Calculated properties

With HSE06 ΔSCF on r²SCAN+rVV10 geometries, we obtain for a surface Si atom (bonded to 4 O; 3.0 Å below the surface's top heavy atom; one of 7 alike) of α-quartz SiO2(0001) with 9.7 F per nm² (remark: its lab check passed, but had no case like this) a binding energy E$_b$ of the silicon 2p3/2 level with respect to the vacuum level on a scale anchored to one measured peak of 109.88 eV and a Si 2p3/2 relative binding energy (substrate line set to zero) of 0.12 eV.